First-principles data

| Formula | Case | Theory | Remark | pre-modification mean ICOHP of the Mo-Mo back bonds that survive, at surface Mo that becomes bonded to 3 added Br [eV] | Mean ICOHP of the intact Mo–Mo back bonds after modification, for surface Mo bonded to 3 added Br [eV] |
|---|---|---|---|---|---|
| Br-adsorbed Mo(100) (θ = 15.2 Br/nm², initially adsorbate-free surface) | 0.79 nm² slab cell | r²SCAN+rVV10 | a rebuilt layer, which a real surface needn't reach; from a provisional projection; r2SCAN+rVV10's magnetism here may be an artefact | -2.24 | -1.93 |